First-principles data

Formula	Space group	Theory	Average volume per atom [Å^3/atom]
intermetallic MgRhAgGa	F-43m, cubic	PET-OMAD-S (machine-learned potential)	14.9
GeSi7	Amm2, orthorhombic	LDA	20.0